bare monoclinic ZrO2(-111), reaction N2H4 → NHNH2* + H* (dissociative adsorption), 1.33 nm² cell by r2SCAN+rVV10 (remark: charges from the smooth valence density) -> QTAIM charge on the reacting Zr atom at the transition state 2.60 e, QTAIM charge on the reacting O atom at the transition state -1.30 e, QTAIM charge on the reacting N atom at the transition state -0.93 e, QTAIM charge on the reacting H atom at the transition state 0.58 e